Simulation summary

GeSiN2O(100) in P2_1, monoclinic, film thickness 14.4 Å | PBE+D3(BJ) (remark: doubtful: it includes the strain energy of another functional's geometry) | surface energy per unit area 1.8 J m⁻²
ordered In0.8Ga0.2Sb(100) in Imm2, orthorhombic, film thickness 9.1 Å | MACE-MPA-0 (machine-learned potential) | surface energy per unit area 0.4 J m⁻²
ordered Hg0.8Zn0.2Te(100) in I-4m2, tetragonal, film thickness 9.3 Å | DFT (PBE) | surface energy per unit area 0.1 J m⁻²
columbite titania(001), film thickness 7.3 Å | Buckingham (force field) | surface energy per unit area 1.9 J m⁻² [lab value: TiO2 (rutile, P42/mnm): mean surface energy 2.2 J/m² (anhydrous surface)]
ordered HgS0.5Se0.5(10-10) in P6_3mc, hexagonal, film thickness 11.3 Å | DFT (PBE) | surface energy per unit area 0.2 J m⁻²
Co5Ni(001) in P2/m, monoclinic, film thickness 12.0 Å | DFT-LDA (remark: doubtful: it includes the strain energy of another functional's geometry) | surface energy per unit area 2.8 J m⁻²
ScZr2C3 in I4/mmm, (001) surface, 6.9 Å film | DFT (PBE) | surface energy per unit area 1.6 J m⁻²
Nb2W3Mo2(100) in C2/m, monoclinic, film thickness 9.9 Å | DFT (PBEsol) (remark: doubtful: it includes the strain energy of another functional's geometry) | surface energy per unit area 3.4 J m⁻²
ordered Hf0.5Ti0.5GeSi(110) in F222, orthorhombic, film thickness 4.3 Å | r2SCAN+rVV10 | surface energy per unit area 1.5 J m⁻²
GaSe (gallium(II) selenide) in P6_3/mmc, hexagonal, (11-20)-oriented surface, film thickness 9.6 Å | DFT (PBE) | surface energy per unit area 0.3 J m⁻²
Ag2CuSn in Pmn21, (100) surface, 4.6 Å film | DFT (PBEsol) | surface energy per unit area 0.8 J m⁻²
face-centered cubic elemental silver(110), film thickness 8.6 Å | DFT-LDA (remark: doubtful: it includes the strain energy of another functional's geometry) | surface energy per unit area 1.4 J m⁻² [lab value: Ag (Fm-3m): mean surface energy 1.1 J/m²]
TiCoBi(110) in F-43m, cubic, film thickness 8.4 Å | DFT (PBEsol) | surface energy per unit area 1.6 J m⁻²
hexagonal Na3Sb in P63/mmc, (10-10) surface, 9.3 Å film | DFT (PBE) | surface energy per unit area 0.6 J m⁻²
indium(III) antimonide-I(110), film thickness 4.6 Å | RPBE (remark: doubtful: it includes the strain energy of another functional's geometry) | surface energy per unit area 0.2 J m⁻²
NbAs2 (niobium diarsenide) in C2/m, monoclinic, (100)-oriented surface, film thickness 4.1 Å | PET-OMat-S+D3(BJ) (machine-learned potential) | surface energy per unit area 1.4 J m⁻²